Computed values

Calculations on Ba2ZnCdO2Se2 (Pm) with LDA (remark: doubtful: it includes the strain energy of another functional's geometry) yield an energy of mixing from BaZnOSe and BaCdOSe in the Pm structure of 10.79 meV/atom.